Computed values

Formula  Case  Method  Remark  Isotropic ⁹¹Zr hyperfine coupling a [MHz]
m-O2Zr  F_i-H_i complex, charge -1, spin 1/2, about C1 symmetry, nucleus: Zr with 7 O at 2.05 to 2.28 Å, 5.74 Å from the atom with the most spin  HSE06 hybrid DFT  hardly checked against measurements for such a metal; this charge is never the stable one; much of the isotropic part may be the PAW potential's error; the isotropic part is numerically unsure by about 3 MHz; the orbital term is left out, and may be large; the isotropic part lacks core polarization  -5.87